DFT results

the gas-phase reaction Zn(hfac)2 → Zn(hfac) + hfac, hfac: hexafluoroacetylacetonato by ωB97M-V//PBE0-D3(BJ) (remark: not checked against measurements) → bond dissociation energy at 298 K (as an enthalpy) 434.4 kJ/mol, reaction Gibbs energy, Δ_rG, at T = 298 K and p = 1 bar 366 kJ/mol, reaction Gibbs energy, Δ_rG, at T = 500 K and p = 1 bar 317 kJ/mol, reaction Gibbs energy, Δ_rG, at T = 700 K and p = 1 bar 269 kJ/mol
gas-phase reaction SeCl → Se + Cl by CCSD(T)//PBE0-D3(BJ) → bond dissociation energy at 298 K (as an enthalpy) 249.9 kJ/mol